DFT results

Crystal, Symmetry, Case, Functional, Result
tetragonal Tl9Te7, I4/m, -, r²SCAN+rVV10, V/N 32.5 A^3/atom
ThBiSb, I4/mmm, -, r²SCAN, "r2SCAN electron-phonon resistivity at 300 K in the lowest-resistivity direction 14.32 μΩ cm; ratio of the largest to the smallest principal resistivity calculated with r2SCAN 1.58; r2SCAN electron-phonon resistivity at 77 K in the Ziman approximation 3.42 μΩ cm; temperature coefficient of resistivity (TCR) due to electron-phonon scattering at 300 K, calculated with r2SCAN 0.34 % per K; Drude scattering time τ at 300 K 14.7 fs; ħω_p (r²SCAN) 4.52 eV"
hexagonal scandium monoantimonide, P63/mmc, -, "phonons alone in PBEsol, at 300 K", electron λ_mfp(300 K) 22.4 nm
Hf2CS MAX phase, -, -, r²SCAN, ρ(300 K) 14.5 μΩ cm
antiperovskite Ca3SnN, -, -, r²SCAN, current spin polarisation (positive for majority spin) -26 %; min. plasma freq. over all directions 3.06 eV; max. eigenvalue of the ωp tensor 3.06 eV; ρλ 21.3 10⁻¹⁶ Ω m²; resistivity–mean free path product along the most favorable axis 21.3 10⁻¹⁶ Ω m²; product of bulk resistivity and mean free path along the least favourable axis 21.3 10⁻¹⁶ Ω m²
cubic ThIrB, P213, -, r²SCAN, magnetic moment 0.00 μB/atom
AcSb2O4I, Amm2, -, G0W0@r²SCAN (with r²SCAN's spin-orbit coupling added), "theoretical direct bandgap Eg,dir (G0W0 with SOC) 3.42 eV; theoretical direct QP gap minus fundamental QP gap (G_0W_0, SOC included) 0.70 eV"
cubic MgPd2Al, Fm-3m, -, r²SCAN, magnetic moment 0.00 μB/atom
trigonal Sr2(BH4)I3, P3m1, -, r²SCAN, magnetic moment 0.00 μB/atom
tetragonal TaMo2N, P4/nmm, -, r²SCAN, V/N 13.2 A^3/atom
PtSbS, P213, "wavelength: 950, thickness: 200", r²SCAN, chroma C* 5; planar-surface αs 53 %; visible light transmission (VLT) at 200 nm film thickness 0.0 %; energy width of the hyperbolic regime 0.00 eV; reflectance difference between polarizations at 950 nm 0 points
tetragonal Cu2Be, I4/mmm, -, isotropic Eliashberg theory in PBEsol, superconducting transition temperature from isotropic Eliashberg theory 0.0 K